DFT results

We ran SevenNet-0 (machine-learned potential) on Mg₂La₃In (space group P4/mmm, No. 123) and found that its bulk modulus K is 40 GPa.

We ran PET-OMat-S+D3(BJ) (machine-learned potential) on Rb₂BaThTe₄ (space group P2/m, No. 10) and found that its bulk modulus K is 24 GPa.

We ran PET-MAD-S 1.6+D3(BJ) (machine-learned potential) on AlGaTe₂ (space group Cm, No. 8) and found that its bulk modulus K is 20 GPa.

We ran PBEsol on ZrAu2Ga (space group I4/mmm) and found that its bulk modulus K is 143 GPa.

We ran PET-OMat-S (machine-learned potential) on Zr₄TiAg (space group P4/mmm, No. 123) and found that its bulk modulus K is 93 GPa.

When RbLiSe (space group P-6m2) is calculated with PBEsol, the bulk modulus K is 23 GPa.

We ran MACE-MPA-0+D3(BJ) (machine-learned potential) on InIBr₂ (space group Cm, No. 8) and found that its bulk modulus K is 10 GPa.

When MgAg₂Se₄ (space group I4₁/a, No. 88) is calculated with PET-OMAD-S (machine-learned potential), the bulk modulus K is 51 GPa.

When Ta₆Cd₃Ag (space group Amm2, No. 38) is calculated with PET-OMAD-S (machine-learned potential), the bulk modulus K is 136 GPa.

We ran PBEsol on Au3Cu5 (space group Cmmm) and found that its bulk modulus K is 171 GPa.

We ran PET-OMat-S (machine-learned potential) on Mg2Hg4Te3Se3 (space group P1) and found that its bulk modulus K is 38 GPa.

We ran PET-OMAD-S (machine-learned potential) on Cd₂Zn₄S₃Te₃ (space group P3m1, No. 156) and found that its bulk modulus K is 54 GPa.

We ran PBEsol on NbRu₂ (space group Immm, No. 71) and found that its bulk modulus K is 266 GPa.

When SbAsSSe₂ (space group C2/m, No. 12) is calculated with rev-vdW-DF2, the bulk modulus K is 38 GPa.

We ran PBEsol on Ca₄PAsO (space group I4mm, No. 107) and found that its bulk modulus K is 62 GPa.

We ran PBEsol on YScN₂ (space group Pmmn, No. 59) and found that its bulk modulus K is 188 GPa.

We ran HSE06 on Pd3CuNi2In6 (space group R-3) and found that its bulk modulus K is 92 GPa.

We ran PBEsol on Zn2Hf2SO5 (space group P1) and found that its bulk modulus K is 169 GPa.

We ran PBEsol on Ga7Sn3 (space group C2/m) and found that its bulk modulus K is 55 GPa.

When SrB₂C₂ (space group I4/mcm, No. 140) is calculated with SG4, the bulk modulus K is 135 GPa.

When Rb₂SeI₄ (space group I4/mmm, No. 139) is calculated with optB88-vdW, the bulk modulus K is 11 GPa.

We ran PET-OMat-S (machine-learned potential) on BaCa2Mg6Sb6 (space group P-31m) and found that its bulk modulus K is 37 GPa.

We ran MACE-MPA-0 (machine-learned potential) on BaSnN (space group P4₂/mmc, No. 131) and found that its bulk modulus K is 40 GPa.

When SnHfO₃ (space group R3m, No. 160) is calculated with BLYP, the bulk modulus K is 111 GPa.